Within DFT (PBEsol), monoclinic LaPt4CuGa2 (C2/m, monoclinic) (ε_biax = -0.75% in the (001) plane) (remark: doubtful: it relaxed to a cell whose proportions differ from the given one's by over 8%) is found to have a density of states within about 0.2 eV of the Fermi level of 0.411 states/eV per atom, an energy relative to the unstrained cell of 1.803 meV/atom and a mean in-plane stress, positive in tension of -2.135 GPa.

Within HSE06 hybrid DFT, Mg2YSbO6 (R3) (on the lattice of Mg2YBiO6) is found to have a computed smallest direct gap of 5.264 eV.

cubic TiNi4Au (F-43m, cubic) (under an applied pressure of 2.5 GPa) was studied in EAM (force field), where its volume equals 13 Å³/atom.

Within HSE06 hybrid DFT, orthorhombic CdAlF5 (Immm, orthorhombic) (in the CuAlF5 lattice) is found to have a computed smallest direct gap of 8.033 eV and a median energy of the optical transitions of 19.25 eV.